r2SCAN meta-GGA run on ZrCoPd2 in P63/mcm finished: volume per atom = 15.1 Å3/atom
r2SCAN meta-GGA run on FePdPtCr2Te4 in No. 156 finished: volume per atom = 24.9 Å3/atom
r2SCAN meta-GGA run on LiHoCdP2 in No. 156 finished: volume per atom = 20.1 Å3/atom
r2SCAN meta-GGA run on HoMn2FeB2 in No. 191 finished: volume per atom = 11.9 Å3/atom
r2SCAN+rVV10 run on Co2GaTaS6 in P21/m finished: volume per atom = 17.1 Å3/atom
r2SCAN meta-GGA run on W2CuSn in P-3m1 finished: volume per atom = 17.8 Å3/atom
r2SCAN+rVV10 run on wurtzite magnesium selenide finished: volume per atom = 26.1 Å3/atom
r2SCAN meta-GGA run on InSi3N5 in No. 44 finished: volume per atom = 11.8 Å3/atom
r2SCAN meta-GGA run on Fe2Al2Si3 in No. 1 finished: volume per atom = 14.4 Å3/atom
r2SCAN meta-GGA run on BaSnN2 in No. 129 finished: volume per atom = 17.9 Å3/atom
r2SCAN meta-GGA run on Bi6IrO12 in No. 146 finished: volume per atom = 16.9 Å3/atom
r2SCAN meta-GGA run on PdSi6 in No. 166 finished: volume per atom = 19.3 Å3/atom
r2SCAN+rVV10 run on Ba2HgAs2 in No. 72 finished: volume per atom = 32.6 Å3/atom
r2SCAN+rVV10 run on GeSbBr8 in No. 2 finished: volume per atom = 34.3 Å3/atom
r2SCAN meta-GGA run on RbTiCdAs2 in No. 59 finished: volume per atom = 27.5 Å3/atom
r2SCAN meta-GGA run on MgMnB4 in Pbam finished: volume per atom = 8.7 Å3/atom